DFT results

Calculations on an N atom (bonded to 2 C and Ti; one of 2 alike) of intact adsorbed Ti(NMe2)4 on bare monoclinic ZrO2(-111) (coverage 0.75 per nm²) with r2SCAN ΔSCF on r2SCAN+rVV10 geometries (remark: not checked against measurements) yield a core-level N 1s binding-energy shift (relative to N bonded to 2 C and Ti in gaseous Ti(NMe2)4) of -0.38 eV, an initial-state part of the N 1s shift (relative to N bonded to 2 C and Ti in gaseous Ti(NMe2)4) of 0.74 eV and a final-state (screening) part of the N 1s shift (relative to N bonded to 2 C and Ti in gaseous Ti(NMe2)4) of -1.12 eV.
Calculations on antisite boron on the nitrogen sublattice complexed with silicon replacing boron in h-boron nitride (P6_3/mmc) (at the measured lattice, charge +1, atom: N with 2 B at 1.45 to 1.46 Å and 1 Si at 1.70 Å, 1.6 Å from the defect) with r2SCAN ΔSCF (remark: such values missed their lab check) yield a core-level N 1s binding-energy shift (relative to the perfect crystal) of 0.60 eV, an initial-state part of the N 1s shift (relative to the perfect crystal) of 0.86 eV and a final-state (screening) part of the N 1s shift (relative to the perfect crystal) of -0.26 eV.
With r2SCAN ΔSCF, we obtain for C on Si's site next to Hf on Si's site in beta-Si3N4 (P63/m) (charge 0, atom: N with 1 C at 1.35 Å, 1 Si at 1.72 Å and 1 Hf at 2.04 Å, 1.3 Å from the defect) (remark: such values missed their lab check) a core-level N 1s binding-energy shift (relative to the same site in the perfect crystal) of 0.25 eV, a core-level N 1s binding-energy shift (relative to the mean over N's sites in the perfect crystal) of -0.05 eV, an initial-state part of the N 1s shift (relative to the same site in the perfect crystal) of 0.34 eV and a final-state (screening) part of the N 1s shift (relative to the same site in the perfect crystal) of -0.09 eV.
Calculations on an N atom (bonded to 2 C and Si, and to Ga of the surface) of intact adsorbed SiMe3(NMe2) on bare GaN(10-10) (coverage 1.01 per nm²) with HSE06 ΔSCF on r2SCAN+rVV10 geometries (remark: not checked against measurements; at best metastable, as a reacted form is lower) yield a core-level N 1s binding-energy shift (relative to N bonded to 2 C and Si in gaseous SiMe3(NMe2)) of 1.02 eV.
Calculations on an N atom (in H8NSi3; bonded to 3 Si) of reacted trisilylamine (split into FH8NSi3 (with F from the slab, with no bond to the surface) and H (on Si)) on silicon (100) surface in the 2×1 reconstruction with one fluorine atom bonded to each dimer atom (coverage 0.85 × 10¹⁴ cm⁻²) with HSE06 ΔSCF on r2SCAN+rVV10 geometries (remark: not checked against measurements; other products may be lower) yield a core-level N 1s binding-energy shift (relative to N bonded to 3 Si in gaseous SiH3(NSi2H6)) of -0.14 eV.
Calculations on an N atom (in C6H19HfN3; bonded to 2 C and Hf, and to Hf of the surface) of reacted Hf(NMe2)4 (split into C6H19HfN3 (with H from the slab, on Hf and O) and C2H7N (with H from the slab, with no bond to the surface)) on hydroxylated monoclinic HfO2(-111) slab carrying 2.3 terminal OH groups, 2.3 bridging OH groups and 2.3 H2O molecules per square nanometer of surface (coverage 0.76 × 10¹⁴ cm⁻²) with PBEsol ΔSCF on r2SCAN+rVV10 geometries (remark: not checked against measurements; other products may be lower) yield a core-level N 1s binding-energy shift (relative to N bonded to 2 C and Hf in gaseous Hf(NMe2)4) of -0.17 eV.
Calculations on an N atom (bonded to 3 Ga at 1.86 to 2.02 Å and 1 Al at 1.91 Å; 3.2 Å from the defect's centre; 1.7 Å into the Al0.25Ga0.75N from the interface at the N face (000-1) of GaN) at an N vacancy (charge +3; 1.6 Å into the Al0.25Ga0.75N from the interface at the N face (000-1) of GaN) in a stack of Al0.25Ga0.75N/GaN(0001) with the Al0.25Ga0.75N coherently strained to the substrate with PBEsol ΔSCF on HSE06 geometries (remark: atoms' shifts narrowly missed their lab check; one small model of the interface; the alloy is an ordered stand-in) yield a core-level N 1s binding-energy shift (relative to the same atom without the defect) of 1.16 eV, an initial-state part of the N 1s shift (relative to the same atom without the defect) of 1.31 eV and a final-state (screening) part of the N 1s shift (relative to the same atom without the defect) of -0.15 eV.